First-principles data

Within r²SCAN, tetragonal HfTaGa₆ [P4/mmm, #123] is found to have a ħω_p (intraband, unscreened) of 3.66 eV, a minimum unscreened plasma energy over polarizations of 3.25 eV, a position of the lowest plasmon resonance of 15.77 eV, a solar absorptance at zero transmittance of 46 %, a fraction of daylight transmitted by a 10-nm-thick film of 14 % and a hyperbolic window width of 0.00 eV.
Within r²SCAN, tetragonal ZrNiBN [P4/nmm, #129] is found to have an elastic constant C11 of 384 GPa, an elastic constant C12 of 197 GPa, an elastic constant C13 of 153 GPa, an elastic constant C33 of 537 GPa, an elastic constant C44 of 158 GPa and an elastic constant C66 of 197 GPa.
Within r²SCAN, monoclinic CuAu₂F₆ [C2/c, #15] is found to have a VB1–VB2 splitting in the spin channel of the VBM of 0.04 eV.
rhombohedral Mg₈Ag₆Sn [R-3, #148] was studied in r²SCAN, where its CIELAB lightness L* equals 85, its a* (CIELAB colour) equals 2, its CIE b* equals 0.00 and its CIELAB chroma equals 2.